Computed values

| compound | symmetry | case | theory | remark | result |
|---|---|---|---|---|---|
| clean Cu(100) | - | N atom (bonded to N and O, and to Cu of the surface) of intact adsorbed N2O, at a coverage of 0.99/nm² | RPBE ΔSCF on r2SCAN+rVV10 geometries | not checked against measurements; at best metastable, as a reacted form is lower | core-level N 1s binding-energy shift (relative to N bonded to N and O in gaseous N2O, after adding the adsorbate-free surface's work function) -8.04 eV |
| rocksalt PbSe | Fm-3m | Mo_Pb defect, best-case growth conditions for incorporation, μ_Mo = 0 eV and μ_Pb = -0.2 eV with the elemental standard states as zero | r2SCAN+rVV10 with HSE06 band edges | the defect may not keep this charge in a larger cell; not checked against measurements | defect formation energy at the valence band maximum (q = +4) 0.99 eV; defect formation energy at the valence band maximum (q = +3) 1.17 eV |
| NbN | Fm-3m | under uniaxial compression along [110], all other stress components relaxed | DFT (r2SCAN) | in r2SCAN the structure is unstable, or nearly so, even before it's strained | transverse strain along [001] at 0.8% compressive strain 0.0 %; transverse strain along [001] at 2% compressive strain 0.1 %; transverse strain along [001] at 4% compressive strain 0.1 %; transverse strain along [001] at 5% compressive strain 0.0 %; transverse strain along [001] at 6% compressive strain -0.1 %; transverse strain along [001] at 6.5% compressive strain -0.1 % |
| the gas-phase abstraction B(CH3)3 + Cl → B(CH2)(CH3)2 + HCl | - | - | ωB97M-V//ωB97X-D3(BJ) | - | H(products) − H(reactants) at 298 K -30.5 kJ mol⁻¹; ΔG_rxn (100 °C, 1 bar) -42.0 kJ mol⁻¹; ΔG_rxn (200 °C, 1 bar) -45.7 kJ mol⁻¹; ΔG_rxn (300 °C, 1 bar) -49.6 kJ mol⁻¹; ΔG_rxn (400 °C, 1 bar) -53.5 kJ mol⁻¹ |
| Si-doped InN (P63mc, 2.78% of In sites substituted, 8.9×10²⁰ cm⁻³) | - | neutral dopants on a regular lattice, r2SCAN cell of the dopant-free crystal, SOC off | DFT (r2SCAN) | the same calculation in HSE06 missed its lab check | optical band gap widening of the undoped host with the same number of electrons in the rigid-band model 1.741 eV; rigid-band electron optical effective mass of the undoped host at equal carrier density 0.426 m₀; bare plasma frequency ωp of the pristine host under rigid-band n-type doping to the same carrier density 1.70 eV |
| intermediate formed en route from In(CH3)3 and Si2Cl6 to In(SiCl3)(CH3)2 and SiCl3CH3 in the gas phase | - | singlet, whose only reacting bonds are the old Si-Si and the new Si-C | ωB97X-D3(BJ) | - | r(Si–C) for the bond made in the reaction 1.90 Å; Si-C Mayer bond order (bond formed by the reaction) 1.04 |
| MgO | Fm-3m | Sc on Mg's site next to Ti on Mg's site, charge +1, spin 1, about C2v symmetry, nucleus: Sc with 6 O at 2.10 to 2.13 Å, part of the defect, 2.88 Å from the atom with the most spin | PBEsol on HSE06 geometries | - | net spin within the atom's Voronoi cell 0.213 electrons |
| amorphous In2O3 (a-In2O3) | - | O atom (bonded to 4 In; 3.69 Å from the defect) at interstitial H (charge +1; as a hydroxyl; nearest metals In at 2.6 Å, In at 2.7 Å, In at 2.8 Å, In at 2.9 Å and In at 2.9 Å) | DFT (r2SCAN) | such values missed their lab check; a learned potential made the glass | ¹⁷O C_Q -2.11 MHz; asymmetry ηQ of the quadrupole coupling tensor 0.24 |
| BaF2 | Fm-3m | fluorite structure, (001)[110] shear, other stress components relaxed | DFT (r2SCAN) | - | true shear stress at a shear strain of 1.4% 0.37 GPa; true shear stress at a shear strain of 3.5% 0.91 GPa; true shear stress at a shear strain of 7% 1.81 GPa; true shear stress at a shear strain of 10.5% 2.64 GPa; true shear stress at a shear strain of 14% 3.43 GPa; true shear stress at a shear strain of 17.5% 4.09 GPa |
| H-saturated Si(001)-(2×1) surface | - | reaction Si(SiH3)4(g) + H* → Si(SiH3)3* + SiH4(g) (exchange with a surface group; the two bonds swap partners) at a surface Si atom, computational cell spanning 2.36 nm^2 | r2SCAN+rVV10 | - | change in outward dipole moment per cell from the initial surface to the transition state -0.06 e Å; Hirshfeld charge on the reacting H atom in the transition state -0.08 e; reaction-induced change in the cell's outward surface dipole, with any gaseous byproduct removed, relative to the surface before the step -0.01 e Å |
| amorphous In-Ga oxide (In:Ga = 1:2) | - | O atom (bonded to 3 Ga at 1.84 to 2.00 Å), defect-free, quenched sample 8 | HSE06 on r2SCAN geometries | such values missed their lab check; a learned potential made the glass | ¹⁷O C_Q 5.92 MHz |
| Ta(NH2)I4* dissociation into TaI4* + NH2* on the nitrogen-terminated (10-11) surface of ε-TaN | - | - | rev-vdW-DF2 | this method missed its lab check; the barrier may be far too high, as the path may not begin at the reactant's lowest pose; only an estimate, as no saddle converged | Ea from the adsorbed reactant 1.02 eV |
| Pca2₁ HfO2 with 6.25% Sc on cation sites, compensated by vacancies on 1.56% of O sites | - | εxx = εyy = 0% referred to the polar phase's (111) plane, this phase's own lowest-energy orientation, one SQS realization, Hf30Sc2O63 | DFT (LDA) | not checked against measurements | short lattice constant of the pseudocubic cell 4.982 Å; intermediate pseudocubic lattice constant 5.008 Å; long-axis lattice parameter of the pseudocubic cell 5.172 Å |
| 3-atom nickel nucleus on the surface of monolayer MoTe2 | - | - | r2SCAN+rVV10 | this method missed its lab check; reactions weren't searched for, so a lower one may exist | energy of the surface-bond-breaking configuration relative to the lowest-energy intact configuration -0.55 eV |
| N vacancy with added 2 H near the interface of pseudomorphic Al0.25Ga0.75N on GaN(0001) | - | 1.6 Å deep in GaN, interface 1, Ga-face (0001) GaN/Al0.25Ga0.75N | hybrid DFT (HSE06) | one site in one model; its depth differs with its charge | total spin moment in charge state +2 1 μ_B; peak single-atom spin from Hirshfeld population analysis, on Ga, in the +2 charge state 0.25 μ_B |
| Zr(C2H5)Br3* + H* → ZrBr3* + C2H6* on Al-terminated D0₂₃-ZrAl3(110) | - | - | harmonic transition-state theory on r2SCAN+rVV10//rev-vdW-DF2 | the same calculation in rev-vdW-DF2 missed its lab check on barriers | log10 of the forward rate constant in s⁻¹ at 200 °C, per site at unit coverages 4.5; log10 of the forward rate constant in s⁻¹ at 300 °C, per site at unit coverages 6.1; log10 of the forward rate constant in s⁻¹ at 400 °C, per site at unit coverages 7.2; common logarithm of the rate constant of the back reaction in s⁻¹ per site, at 300 °C and unit coverages 7.1 |